LDA run on NiCoGeSi [P2_1], +2.4% uniaxial strain along [010] finished: D(E) averaged from about 0.2 eV below to about 0.2 eV above EF = 0.444 states/eV per atom, E(ε) − E(0) = 3.622 meV/atom, tension-positive uniaxial stress = 4.026 GPa
PBEsol run on Pb2RuSnO6 (lead ruthenium tin oxide) [P4/mmm] finished: formation enthalpy = -1.21 eV/atom
PBEsol run on Si2As3PO14 [P1] finished: orientationally averaged effective hole mass (harmonic average) = 2.330 mₑ
AM05 run on LiMg7 [P-6m2], -0.5% biaxial strain in the (0001) plane finished: volume = 21.9 A^3/atom
CHGNet 0.3.0 (machine-learned potential) run on Ba2FeNbO6 [P4/mmm] (remark: without LO-TO splitting) finished: highest phonon wavenumber at q = 0 (without LO–TO splitting) = 644 cm^-1
PBE run on Er3Cr4Ge4 (erbium chromium germanide) [Immm] finished: lattice parameter a = 4.284 Å, b-axis length = 6.855 Å, unit-cell parameter c = 13.77 Å
PBE+D3(BJ) run on SnReS3Se [P3m1], -1.2% uniaxial strain along [0001] finished: lattice parameter a = 3.443 Å, unit-cell parameter c = 11.70 Å, ρ_calc = 6.637 g cm⁻³, mean nearest-neighbour distance = 2.519 Å, minimum first-shell distance around Sn = 2.567 Å, distance from tin to the furthest atom in its first coordination sphere = 2.689 Å
r2SCAN run on KBiHf2O6 (potassium bismuth hafnium oxide) [Amm2], at 15 GPa finished: orientationally averaged effective hole mass (harmonic average) = 1.644 mₑ
PBEsol+D3 run on BiSbTe3, isolated sheet, +1.6% biaxial strain in its plane finished: VBM depth below vacuum = 5.18 eV
PBEsol run on AlGa3N2As2 [Cmm2], -0.5% biaxial strain in the (001) plane finished: D(E) averaged from about 0.2 eV below to about 0.2 eV above EF = 0.143 states/eV per atom, E(ε) − E(0) = 0.358 meV/atom, avg. in-plane stress (+ = tension) = -0.626 GPa
rev-vdW-DF2 run on ScBN2 [P-6m2] finished: volume = 15.2 A^3/atom
LDA run on Hf3Ge3Si6N16 [P1] (remark: doubtful: it includes the strain energy of another functional's geometry) finished: formation enthalpy = -1.13 eV/atom
PBEsol run on intermetallic MnFePd3Co3 [P2/m] finished: D(E) averaged from about 0.2 eV below to about 0.2 eV above EF = 0.958 states/eV per atom, spin polarization near the Fermi level = -48.50 %, largest single-site spin moment (m_max) = 3.254 Bohr magnetons
PBEsol run on Cu3Au-type Pt3Mn finished: formation enthalpy = -0.32 eV/atom
HSE06@PBE run on GeSi2O6 [C2], -2.4% biaxial strain in the (001) plane, other dimensions held finished: calculated direct gap Eg,dir = 6.922 eV
PBEsol run on Al6P5As [P-4m2], at 4 GPa finished: volume = 20.0 A^3/atom